DFT results

ZnBeTe2 [#31] by r2SCAN+rVV10 -> 3d orbital population per Zn atom (occupied states) 10, band center ε_3d − E_VBM of occupied Zn states -7.12 eV, 5s orbital population per Te atom (occupied states) 1.6, band center ε_5s − E_VBM of occupied Te states -11.43 eV, 5p orbital population per Te atom (occupied states) 4.6, band center ε_5p − E_VBM of occupied Te states -2.84 eV
Bi2Cu5B4O14 [#2] by r2SCAN+U -> 2p orbital population per B atom (occupied states) 1.1, band center ε_2p − E_VBM of occupied B states -5.23 eV, 2p orbital population per O atom (occupied states) 5.0, band center ε_2p − E_VBM of occupied O states -3.43 eV
YZnAl [P63/mmc] by r2SCAN meta-GGA -> 4d orbital population per Y atom (occupied states) 2.3, band center ε_4d − EF of occupied Y states -1.91 eV, 3d orbital population per Zn atom (occupied states) 9.9, band center ε_3d − EF of occupied Zn states -7.33 eV, 3p orbital population per Al atom (occupied states) 2.8, band center ε_3p − EF of occupied Al states -2.04 eV
Ca3PdGa3Si2 [#189] by r2SCAN meta-GGA -> 4d orbital population per Pd atom (occupied states) 9.3, band center ε_4d − EF of occupied Pd states -3.16 eV, 4s orbital population per Ga atom (occupied states) 1.2, band center ε_4s − EF of occupied Ga states -6.35 eV, 4p orbital population per Ga atom (occupied states) 2.4, band center ε_4p − EF of occupied Ga states -2.93 eV
Fe2Ti3Sn(PO4)6 [#1] by r2SCAN+U -> 5p orbital population per Sn atom (occupied states) 0.9, band center ε_5p − E_VBM of occupied Sn states -8.57 eV, 3p orbital population per P atom (occupied states) 1.0, band center ε_3p − E_VBM of occupied P states -7.84 eV, 2p orbital population per O atom (occupied states) 5.0, band center ε_2p − E_VBM of occupied O states -5.57 eV
CuNb3Se6 [#193] by r2SCAN meta-GGA -> 3d orbital population per Cu atom (occupied states) 9.7, band center ε_3d − EF of occupied Cu states -2.30 eV, 4d orbital population per Nb atom (occupied states) 4.2, band center ε_4d − EF of occupied Nb states -2.69 eV, 4p orbital population per Se atom (occupied states) 4.4, band center ε_4p − EF of occupied Se states -3.40 eV
LaTiPt2Al [I-4m2] by r2SCAN meta-GGA -> 5d orbital population per Pt atom (occupied states) 8.9, band center ε_5d − EF of occupied Pt states -4.01 eV, 3p orbital population per Al atom (occupied states) 2.3, band center ε_3p − EF of occupied Al states -3.18 eV
YCo9Ge4 [I4/mcm] by r2SCAN meta-GGA -> 4p orbital population per Ge atom (occupied states) 3.2, band center ε_4p − EF of occupied Ge states -4.30 eV
Sr3MgGa [Cmcm] by r2SCAN meta-GGA -> 4s orbital population per Ga atom (occupied states) 1.7, band center ε_4s − EF of occupied Ga states -5.50 eV, 4p orbital population per Ga atom (occupied states) 3.5, band center ε_4p − EF of occupied Ga states -0.92 eV
Ta2MnFe5B2 [#127] by r2SCAN meta-GGA -> 5d orbital population per Ta atom (occupied states) 4.0, band center ε_5d − EF of occupied Ta states -3.03 eV, 3d orbital population per Mn atom (occupied states) 5.7, band center ε_3d − EF of occupied Mn states -2.06 eV, 3d orbital population per Fe atom (occupied states) 6.8, band center ε_3d − EF of occupied Fe states -2.21 eV
La3Cu2Zn [#123] by r2SCAN meta-GGA -> 5d orbital population per La atom (occupied states) 2.5, band center ε_5d − EF of occupied La states -1.78 eV, 4f orbital population per La atom (occupied states) 0.2, band center ε_4f − EF of occupied La states -1.26 eV, 3d orbital population per Cu atom (occupied states) 9.7, band center ε_3d − EF of occupied Cu states -3.01 eV
CsSb2O4(PO4) [#12] by r2SCAN meta-GGA -> 5p orbital population per Cs atom (occupied states) 6.0, band center ε_5p − E_VBM of occupied Cs states -5.73 eV, 5s orbital population per Sb atom (occupied states) 0.7, band center ε_5s − E_VBM of occupied Sb states -8.37 eV, 5p orbital population per Sb atom (occupied states) 1.1, band center ε_5p − E_VBM of occupied Sb states -4.99 eV
C16H14N8S2 [#14] by r2SCAN+rVV10 -> 2p orbital population per C atom (occupied states) 2.8, band center ε_2p − E_VBM of occupied C states -4.82 eV, 1s orbital population per H atom (occupied states) 0.7, band center ε_1s − E_VBM of occupied H states -5.64 eV, 2p orbital population per N atom (occupied states) 3.2, band center ε_2p − E_VBM of occupied N states -4.64 eV
Hf2Rh9Sn [#123] by r2SCAN meta-GGA -> 5d orbital population per Hf atom (occupied states) 2.8, band center ε_5d − EF of occupied Hf states -2.90 eV, 4d orbital population per Rh atom (occupied states) 8.3, band center ε_4d − EF of occupied Rh states -2.58 eV, 5s orbital population per Sn atom (occupied states) 1.4, band center ε_5s − EF of occupied Sn states -7.96 eV
Ac2GeMoO8 [#82] by r2SCAN meta-GGA -> 6d orbital population per Ac atom (occupied states) 1.0, band center ε_6d − E_VBM of occupied Ac states -2.89 eV, 5f orbital population per Ac atom (occupied states) 0.4, band center ε_5f − E_VBM of occupied Ac states -2.34 eV, 4s orbital population per Ge atom (occupied states) 0.6, band center ε_4s − E_VBM of occupied Ge states -5.91 eV
Cs2RbScF6 [#87] by r2SCAN meta-GGA -> 2p orbital population per F atom (occupied states) 5.7, band center ε_2p − E_VBM of occupied F states -0.72 eV
Pd3Ge [#62] by r2SCAN meta-GGA -> 4d orbital population per Pd atom (occupied states) 9.3, band center ε_4d − EF of occupied Pd states -3.03 eV, 4s orbital population per Ge atom (occupied states) 1.4, band center ε_4s − EF of occupied Ge states -9.58 eV, 4p orbital population per Ge atom (occupied states) 2.6, band center ε_4p − EF of occupied Ge states -4.57 eV
N3S3F3 [#148] by r2SCAN+rVV10 -> 2p orbital population per N atom (occupied states) 3.7, band center ε_2p − E_VBM of occupied N states -2.27 eV, 3p orbital population per S atom (occupied states) 2.3, band center ε_3p − E_VBM of occupied S states -4.66 eV, 2p orbital population per F atom (occupied states) 5.3, band center ε_2p − E_VBM of occupied F states -4.45 eV
BaPb2Se3 [#71] by r2SCAN+rVV10 -> 5p orbital population per Ba atom (occupied states) 6.0, band center ε_5p − E_VBM of occupied Ba states -12.36 eV, 6s orbital population per Pb atom (occupied states) 2.0, band center ε_6s − E_VBM of occupied Pb states -7.09 eV, 6p orbital population per Pb atom (occupied states) 1.6, 4p orbital population per Se atom (occupied states) 4.9
NaLa2RuO6 [P21/c] by r2SCAN meta-GGA -> 5d orbital population per La atom (occupied states) 1.1, band center ε_5d − E_VBM of occupied La states -2.99 eV, 4f orbital population per La atom (occupied states) 0.2, band center ε_4f − E_VBM of occupied La states -2.06 eV, 4d orbital population per Ru atom (occupied states) 5.5, band center ε_4d − E_VBM of occupied Ru states -4.09 eV
Tl2U2SnSe6 [C2/m] by r2SCAN+rVV10 -> 5s orbital population per Sn atom (occupied states) 1.9, band center ε_5s − EF of occupied Sn states -5.71 eV, 5p orbital population per Sn atom (occupied states) 1.6, 4p orbital population per Se atom (occupied states) 4.4, band center ε_4p − EF of occupied Se states -2.86 eV
LaZn2 [#194] by r2SCAN meta-GGA -> 5d orbital population per La atom (occupied states) 2.9, band center ε_5d − EF of occupied La states -1.91 eV, 4f orbital population per La atom (occupied states) 0.2, band center ε_4f − EF of occupied La states -1.04 eV, 3d orbital population per Zn atom (occupied states) 9.9, band center ε_3d − EF of occupied Zn states -7.30 eV
LaYPd2Ga2 [#164] by r2SCAN meta-GGA -> 5d orbital population per La atom (occupied states) 2.0, band center ε_5d − EF of occupied La states -2.21 eV, 4f orbital population per La atom (occupied states) 0.2, band center ε_4f − EF of occupied La states -1.53 eV, 4d orbital population per Y atom (occupied states) 2.0, band center ε_4d − EF of occupied Y states -2.55 eV
C6H2N3O7Tl [P21/c] by r2SCAN+rVV10 -> 2p orbital population per O atom (occupied states) 4.4, band center ε_2p − E_VBM of occupied O states -3.51 eV, 2p orbital population per N atom (occupied states) 1.9, band center ε_2p − E_VBM of occupied N states -7.83 eV, 1s orbital population per H atom (occupied states) 0.6, band center ε_1s − E_VBM of occupied H states -5.98 eV
MgRh4Ga3 [Pmmm] by r2SCAN meta-GGA -> 4d orbital population per Rh atom (occupied states) 8.5, band center ε_4d − EF of occupied Rh states -2.74 eV, 4s orbital population per Ga atom (occupied states) 1.0, band center ε_4s − EF of occupied Ga states -7.74 eV, 4p orbital population per Ga atom (occupied states) 2.1, band center ε_4p − EF of occupied Ga states -4.29 eV
CaPd2Ga5 [#71] by r2SCAN meta-GGA -> 4d orbital population per Pd atom (occupied states) 9.3, band center ε_4d − EF of occupied Pd states -3.89 eV, 4s orbital population per Ga atom (occupied states) 1.1, band center ε_4s − EF of occupied Ga states -6.46 eV, 4p orbital population per Ga atom (occupied states) 2.2, band center ε_4p − EF of occupied Ga states -3.62 eV
AgIn6Sn [#2] by r2SCAN meta-GGA -> 5s orbital population per Sn atom (occupied states) 1.4, band center ε_5s − EF of occupied Sn states -7.07 eV, 5p orbital population per Sn atom (occupied states) 2.6, band center ε_5p − EF of occupied Sn states -3.19 eV
double perovskite Sr2CuWO6 by r2SCAN meta-GGA -> 3d orbital population per Cu atom (occupied states) 9.2, band center ε_3d − E_VBM of occupied Cu states -2.24 eV, 5d orbital population per W atom (occupied states) 3.1, band center ε_5d − E_VBM of occupied W states -5.22 eV, 2p orbital population per O atom (occupied states) 5.1, band center ε_2p − E_VBM of occupied O states -3.19 eV
Hf6PdSb2 [#189] by r2SCAN meta-GGA -> 5p orbital population per Sb atom (occupied states) 3.6, band center ε_5p − EF of occupied Sb states -4.02 eV
Ca2Pt3CuGe4 [P-4m2] by r2SCAN meta-GGA -> 4p orbital population per Ge atom (occupied states) 3.1, band center ε_4p − EF of occupied Ge states -3.69 eV
Ni2RhSe4 [#2] by r2SCAN meta-GGA -> 3d orbital population per Ni atom (occupied states) 8.7, band center ε_3d − EF of occupied Ni states -2.18 eV, 4d orbital population per Rh atom (occupied states) 8.0, band center ε_4d − EF of occupied Rh states -2.92 eV, 4p orbital population per Se atom (occupied states) 4.4, band center ε_4p − EF of occupied Se states -4.20 eV
Ba5SbP2 [#140] by r2SCAN+rVV10 -> 3p orbital population per P atom (occupied states) 5.0, band center ε_3p − EF of occupied P states -2.16 eV